First-principles data

[HSE06 hybrid DFT] 3C-SiC (space group F-43m, no. 216), W incorporated on the Si sublattice (W_Si), 3C polytype, charge 0, spin 1, about Td symmetry, nucleus: C with 4 Si at 1.89 Å, 3.61 Å from the atom with the most spin, mean of 12 alike: principal ¹³C hyperfine value (smallest in size) = 0.45 MHz, principal ¹³C hyperfine value (middle in size) = -0.62 MHz, principal ¹³C hyperfine value (largest in size) = -0.66 MHz, core-polarization part of the isotropic ¹³C hyperfine coupling = 0.03 MHz